Simulation summary

At the DFT (r2SCAN) level, a Zn atom (bonded to 4 O; 2.74 Å from the defect) at interstitial H (charge +1; as a hydroxyl; nearest metals In at 2.6 Å, Zn at 2.7 Å, Zn at 2.7 Å, Zn at 2.7 Å and Ga at 3.3 Å) in InGaZnO4 (amorphous, low density, 5.24 g/cm³) (remark: such values missed their lab check; a learned potential made the glass) shows an electric quadrupole interaction constant C_Q(⁶⁷Zn) of 29.9 MHz and an EFG asymmetry parameter η of 0.39.